1. trigonal tellurium, interstitial palladium atom (Pd_i): DD-RSH-CAM distance between Pd and its nearest neighbor Te in the 0 charge state 2.68 angstrom